[SCAN+rVV10] NaZn15O16 [I-43m]: computed largest energy gap near the Fermi level = 1.280 eV, computed HOMO-LUMO gap = 0.000 eV
[DD-PBE0] trigonal H2SSeY2 [No. 164], neutral point defect Se_S, 54 atoms/cell: computed largest energy gap near the Fermi level = 2.735 eV, computed HOMO-LUMO gap = 2.735 eV